| Compound | System | Theory | Remark | ¹⁷O QCC (C_Q) [MHz] |
|---|---|---|---|---|
| amorphous InGaZnO4 (cooled at 270 K/ps) | O atom (bonded to 2 In and 2 Zn at 1.94 to 2.20 Å), defect-free, quenched sample 4 | HSE06 on r2SCAN geometries | such values missed their lab check; a learned potential made the glass; the sign means little, as η is near 1 | -2.83 |